Relaxed structures from a DFT study of these cases:
- an O vacancy with added H near the interface of orthorhombic Hf0.5Zr0.5O2(100) on amorphous SiO2
- an O vacancy near the interface of orthorhombic Hf0.5Zr0.5O2(100) on amorphous SiO2

They can include metastable forms and reference structures, such as a clean host or a free molecule. Learned potentials proposed many of the starting structures, and made any amorphous part.

A periodic cell (HHf25O173Si37Zr25, charge +2, net moment 1 μB), relaxed in HSE06:
261
Lattice="11.3069 0 0 0.0483 11.343 0 0 0 25.8547" pbc="T T T"
O 2.836 5.954 0.016
O 11.213 10.215 0.049
O 6.778 1.034 0.134
O 4.722 7.758 0.248
O 9.329 1.847 0.252
O 0.358 6.742 0.251
O 7.17 8.795 0.294
O 2.467 10.84 0.345
O 4.908 4.16 0.414
Zr 9.109 4.087 0.938
Zr 2.432 1.812 0.968
Hf 1.068 4.932 0.951
Zr 4.61 5.895 1.233
Zr 11.317 8.538 1.184
Hf 5.922 2.777 1.335
Zr 6.872 10.706 1.285
Hf 10.482 0.569 1.426
Hf 8.223 7.371 1.389
Hf 3.653 9.507 1.382
O 8.812 10.706 1.733
O 4.267 1.578 1.803
O 6.538 6.221 1.848
O 1.945 8.422 1.759
O 10.907 3.693 1.855
O 7.691 3.314 2.412
O 0.953 1.057 2.471
O 2.017 3.384 2.459
O 9.918 7.905 2.544
O 5.386 10.107 2.495
O 3.196 5.576 2.585
O 8.856 5.603 2.591
O 6.513 1.026 2.733
O 11.052 10.197 2.687
O 4.17 7.939 2.77
O 0.7 6.166 2.901
O 5.303 3.993 3.021
O 7.518 8.646 2.996
O 3.056 10.721 3.03
O 9.807 1.603 3.093
Zr 0.263 2.827 3.626
Zr 7.042 5.094 3.643
Zr 2.411 7.291 3.621
Zr 4.684 0.549 3.685
Zr 9.281 9.664 3.722
Hf 7.983 1.804 4.019
Hf 3.442 4.065 3.997
Hf 10.294 6.282 4.014
Hf 5.7 8.563 4.036
Hf 1.252 10.873 4.003
O 3.519 1.98 4.473
O 10.363 4.229 4.527
O 5.867 6.513 4.507
O 1.29 8.78 4.478
O 8.12 11.088 4.531
O 0.518 1.266 5.039
O 7.319 3.545 5.055
O 2.78 5.798 5.083
O 9.595 8.072 5.056
O 5.081 10.336 5.063
O 1.698 3.532 5.245
O 8.496 5.804 5.244
O 6.186 1.282 5.319
O 3.997 8.054 5.337
O 10.753 10.354 5.272
O 4.697 4.246 5.715
O 0.221 6.52 5.696
O 7.003 8.817 5.71
O 2.493 11.075 5.715
O 9.188 2.008 5.757
Zr 2.317 1.781 6.297
Zr 9.113 4.063 6.308
Zr 4.592 6.313 6.308
Zr 0.09 8.602 6.276
Zr 6.868 10.881 6.308
Hf 10.371 0.606 6.62
Hf 8.142 7.399 6.616
Hf 3.661 9.659 6.639
Hf 5.863 2.871 6.669
Hf 1.364 5.113 6.658
O 6.44 6.232 7.146
O 1.924 8.55 7.149
O 4.14 1.747 7.204
O 10.945 3.983 7.195
O 8.691 10.819 7.188
O 0.829 1.116 7.608
O 9.911 7.936 7.649
O 7.628 3.43 7.73
O 3.14 5.646 7.684
O 5.422 10.22 7.673
O 11.042 10.198 7.835
O 8.79 5.671 7.881
O 4.266 7.971 7.92
O 6.527 1.152 7.976
O 1.98 3.379 7.96
O 9.774 1.759 8.421
O 5.254 3.958 8.426
O 0.758 6.259 8.352
O 7.535 8.544 8.355
O 3.074 10.818 8.386
Zr 6.955 5.208 8.941
Zr 2.499 7.404 8.894
Zr 9.229 9.716 8.899
Zr 4.749 0.621 8.976
Zr 0.172 2.852 8.953
Hf 10.223 6.394 9.213
Hf 1.222 10.806 9.156
Hf 3.445 3.998 9.347
Hf 5.714 8.688 9.31
Hf 7.931 1.914 9.363
O 5.703 6.591 9.72
O 1.232 8.752 9.684
O 10.386 4.345 9.914
O 3.53 1.948 10.007
O 8.31 11.273 9.968
O 0.622 1.191 10.133
O 2.713 5.778 10.269
O 9.629 8.127 10.253
O 5.175 10.451 10.26
O 7.32 3.697 10.442
O 8.436 5.946 10.439
O 10.72 10.359 10.367
O 6.202 1.446 10.635
O 3.891 8.169 10.593
O 1.609 3.499 10.665
O 7.04 8.956 10.961
O 9.185 2.213 11.145
O 4.66 4.295 11.054
O 0.031 6.509 11.089
O 2.283 10.838 11.146
Zr 2.169 1.522 11.55
Zr 9.063 4.255 11.547
Zr 4.453 6.375 11.459
Zr 0.135 8.66 11.457
Hf 10.01 0.418 11.661
Zr 6.744 10.963 11.696
Hf 1.216 5.137 11.822
Hf 8.229 7.549 11.854
Hf 5.92 3.049 12.125
O 6.378 6.374 12.171
Hf 3.345 9.49 12.33
O 1.798 8.255 12.354
O 8.471 11.133 12.581
O 0.283 1.484 12.662
O 10.841 3.958 12.731
O 2.872 5.84 12.839
O 9.901 8.171 12.91
O 10.979 10.328 12.928
O 3.469 1.054 13.001
O 8.788 5.811 13.028
O 6.075 1.276 13.143
O 5.141 10.407 13.092
O 4.586 7.679 13.234
O 7.473 3.81 13.252
O 1.856 3.353 13.377
O 7.273 8.28 13.542
Si 0.266 2.787 13.63
O 4.544 3.503 13.564
Si 6.101 7.223 13.595
Si 4.784 0.519 13.804
O 0.781 5.952 13.962
Si 10.32 9.315 14.012
Si 7.813 5.156 14.177
H 0.088 6.567 14.226
O 2.681 9.92 14.182
Si 3.199 3.57 14.407
Si 2.37 6.228 14.379
O 6.481 6.01 14.634
O 0.284 8.704 14.81
O 9.181 9.678 15.086
O 2.956 4.973 15.189
Si 1.84 9.028 15.209
O 2.532 7.542 15.253
O 4.775 0.683 15.426
O 2.94 2.417 15.498
O 8.697 5.02 15.519
Si 11.135 1.944 15.839
O 0.288 0.393 15.93
O 9.555 1.952 16.226
Si 4.164 1.863 16.392
O 9.432 7.438 16.407
O 5.154 3.151 16.561
Si 9.144 9.033 16.589
Si 9.386 5.862 16.741
O 1.696 9.682 16.693
O 0.639 2.879 16.885
O 10.855 5.22 16.966
Si 0.45 10.628 17.135
O 7.562 3.084 17.409
O 7.714 9.23 17.356
O 10.377 9.775 17.351
Si 8.883 2.245 17.684
Si 6.101 3.592 17.801
O 3.696 1.448 17.889
Si 11.234 3.931 17.892
O 8.68 5.616 18.15
O 6.146 5.175 18.168
O 0.657 0.089 18.516
O 8.525 0.895 18.481
O 9.952 3.146 18.505
Si 7.055 8.993 18.847
Si 7.362 5.877 19.022
O 5.593 2.761 19.088
O 0.876 4.356 19.101
O 7.345 7.463 19.241
O 5.447 9.086 19.164
Si 4.273 1.873 19.363
O 1.373 6.901 19.621
O 7.749 10.097 19.801
Si 8.542 0.126 19.906
O 0.656 9.374 20.034
Si 0.324 10.937 20.016
O 4.689 0.531 20.128
Si 1.201 5.419 20.248
O 10.083 11.122 20.332
O 3.336 2.681 20.421
O 7.471 5.162 20.457
O 3.125 8.702 20.489
Si 1.592 8.201 20.561
Si 4.728 8.813 20.608
O 2.588 5.072 20.974
O 1.077 0.415 21.136
O 7.969 1.091 21.055
O 5.078 4.437 21.259
O 5.282 7.474 21.337
O 0.073 5.491 21.429
Si 3.581 3.92 21.464
Si 4.728 0.174 21.707
Si 6.596 4.678 21.72
O 5.118 9.952 21.693
O 1.063 7.821 22.062
Si 7.282 1.719 22.349
O 7.232 3.32 22.282
O 3.323 0.413 22.421
O 5.812 1.071 22.494
Si 1.744 0.619 22.573
Si 0.376 6.472 22.689
O 6.539 5.821 22.877
Si 5.478 7.038 22.876
O 3.397 3.639 23.061
O 1.422 2.084 23.186
O 4.057 6.596 23.517
O 1.547 5.861 23.636
O 10.391 6.662 23.637
O 8.123 1.41 23.715
O 1.27 10.877 23.678
O 6.031 8.249 23.814
Si 2.528 2.812 24.154
Si 2.726 6.634 24.412
O 2.311 8.217 24.782
O 3.339 1.719 25.011
Si 7.959 1.876 25.232
Si 10.19 6.401 25.243
Si 5.763 8.711 25.317
Si 1.152 11.052 25.262
O 1.875 3.529 25.524
O 10.678 4.756 25.536
O 7.457 3.369 25.629
O 0.62 1.172 25.803
O 8.647 5.864 25.827
O 9.692 7.947 25.847
O 5.174 10.159 25.759
